Calculations on a Zr-on-Sc substitution in rhombohedral ScBiTe3 [#160] with r2SCAN+rVV10 with HSE06 band edges yield a unpaired electrons (charge +1) of 0.00 and a unpaired electrons (charge 0) of 1.